Computed values

DD-r2SCAN predicts that Li on Ga's site next to O on N's site in wurtzite GaN (P63mc) (net spin 2 μB at charge +1 and 1 μB at charge 0) has a ΔQ (+1/0) of 1.89 amu^½ Å and a largest single-atom relaxation between charge states +1 and 0 of 0.23 Å.
HSE06 gives a complex of N on the O site and a vacancy on the O sublattice in monoclinic hafnia (on the O site with 4 Hf neighbours at a mean 2.20 Å and the O site with 3 Hf neighbours at a mean 2.08 Å, net spin 1 μB at charge +2 and 0 μB at charge +1, in a metastable form at charge +2) (remark: one charge is never the lowest (negative U)) a ΔQ (+2/+1) of 3.63 amu^½ Å and a largest single-atom relaxation between charge states +2 and +1 of 0.15 Å.
HISS gives Co on the La site in hexagonal lanthana (P-3m1) (net spin 3 μB at charge -1 and 2 μB at charge -2, in a metastable form at charge -1) (remark: it has rearranged away from the named sites) a ΔQ (-1/-2) of 4.19 amu^½ Å and a largest single-atom relaxation between charge states -1 and -2 of 0.37 Å.
HSE06 gives a complex of Si on the C site and the H interstitial in 4H-silicon carbide (on the quasi-cubic site of C, net spin 0 μB at charge +1 and 1 μB at charge 0, in a metastable form at charge 0) (remark: one charge is never the lowest (negative U)) a ΔQ (+1/0) of 0.95 amu^½ Å and a largest single-atom relaxation between charge states +1 and 0 of 0.34 Å.
r2SCAN predicts that a complex of B on the Al site and the H interstitial in wurtzite aluminum nitride (net spin 1 μB at charge 0 and 0 μB at charge -1, in a metastable form at charge 0) (remark: one charge is never the lowest (negative U)) has a ΔQ (0/-1) of 1.16 amu^½ Å and a largest single-atom relaxation between charge states 0 and -1 of 0.13 Å.
DD-r2SCAN gives a complex of Ge on the Al site and a vacancy on the O sublattice in sapphire (aluminum oxide) (net spin 0 μB at charge +3 and 1 μB at charge +2, in a metastable form at charge +3) (remark: one charge is never the lowest (negative U); the pair isn't bound at some charges) a ΔQ (+3/+2) of 2.82 amu^½ Å and a largest single-atom relaxation between charge states +3 and +2 of 0.28 Å.
HISS predicts that a complex of a substitutional Se atom and a substitutional Te atom in diamond cubic silicon (net spin 1 μB at charge +1 and 0 μB at charge 0) (remark: depends on the cell's size) has a ΔQ (+1/0) of 0.61 amu^½ Å and a largest single-atom relaxation between charge states +1 and 0 of 0.04 Å.
HISS gives C on the O site in HZO (HfZrO4) (Pc) (on the O site with 1 Hf + 2 Zr neighbours at a mean 2.11 Å, net spin 0 μB at charge 0 and 1 μB at charge -1, in a metastable form at charge -1) (remark: one charge is never the lowest (negative U)) a ΔQ (0/-1) of 5.53 amu^½ Å and a largest single-atom relaxation between charge states 0 and -1 of 0.68 Å.
r2SCAN gives the divacancy in cubic diamond (carbon) (net spin 1 μB at charge +1 and 2 μB at charge 0) (remark: the spin is unsure) a ΔQ (+1/0) of 0.44 amu^½ Å and a largest single-atom relaxation between charge states +1 and 0 of 0.05 Å.
HSE06 gives a complex of Ti on the Si site and a vacancy on the N sublattice in beta-silicon nitride (on the N site with 3 Si neighbours at a mean 1.74 Å, net spin 0 μB at charge -1 and 1 μB at charge -2, in a metastable form at charge -1) a ΔQ (-1/-2) of 0.93 amu^½ Å and a largest single-atom relaxation between charge states -1 and -2 of 0.09 Å.
HSE06 predicts that Tc on the Zr site in baddeleyite (zirconium dioxide) (net spin 2 μB at charge -3 and 1 μB at charge -4, in a metastable form at charge -3) (remark: one charge is never the lowest (negative U)) has a ΔQ (-3/-4) of 8.09 amu^½ Å and a largest single-atom relaxation between charge states -3 and -4 of 0.94 Å.
HSE06 predicts that Ga on Zn's site next to a vacancy of In in InGaZnO4 (P2/m) (with its cations ordered, on the In site with 6 O neighbours at a mean 2.19 Å, net spin 1 μB at charge +1 and 2 μB at charge 0, in a metastable form at charge +1) (remark: may be a broken-symmetry spin state; one charge is never the lowest (negative U); the same atoms are lower as another defect) has a ΔQ (+1/0) of 3.37 amu^½ Å and a largest single-atom relaxation between charge states +1 and 0 of 0.21 Å.